BLYP gives Zr$_4$NbN$_4$ [I4/m, #87] (remark: doubtful: it includes the strain energy of another functional's geometry) an E$_f$ of -1.44 eV/atom.
GGA-PBEsol gives the (001) surface plane of CeSb [Fm$\bar{3}$m, #225] (15.7 Å thin film) (remark: doubtful) a work function of 3.63 eV.